At the WC level, the (11-20) surface of K4BeP2 (R-3m) (5.5 Å film) (remark: doubtful: it includes the strain energy of another functional's geometry) shows an E_surf of 0.33 J/m^2.
According to r2SCAN meta-GGA, the (001) facet of SrPdIn (Pnma, #62) (film thickness 4.2 Å) has an E_surf of 0.77 J/m^2.
At the DFT-LDA level, the (10-10) facet of MgCdZnSe3 (P6_3mc, #186) (film thickness 7.2 Å) (remark: doubtful: it includes the strain energy of another functional's geometry) shows an E_surf of 0.46 J/m^2.
According to DFT (PBEsol), the (010) facet of Pd2AsTe (P2_1/c, #14) (film thickness 9.7 Å) has an E_surf of 0.84 J/m^2.
According to r2SCAN meta-GGA, the (010) facet of BaCuBiTe3 (P2_1/m, #11) (film thickness 8.8 Å) has an E_surf of 0.33 J/m^2.
At the WC level, the (100) surface of Cd2Zn3S3Se2 (Imm2) (6.0 Å film) (remark: doubtful: it includes the strain energy of another functional's geometry) shows an E_surf of 0.54 J/m^2.
At the MACE-MPA-0 (machine-learned potential) level, the (10-10) facet of Nb2CuZn3 (P6_3/mmc, #194) (film thickness 4.3 Å) shows an E_surf of 1.55 J/m^2.
At the r2SCAN meta-GGA level, the (10-10) surface of Mg3Y3Pt2Al (P-62m) (6.4 Å film) shows an E_surf of 1.27 J/m^2.